First-principles data

Mn substituting for Al at the Σ9 (221)[1-10] symmetric tilt grain boundary in CsCl-type NiAl, substituting for Al 2.2 Å from the boundary plane, one solute atom per 0.74 nm² | r2SCAN (remark: not checked against measurements) | solute segregation energy, referenced to a substitutional site in bulk NiAl (negative values favour segregation): -0.16 eV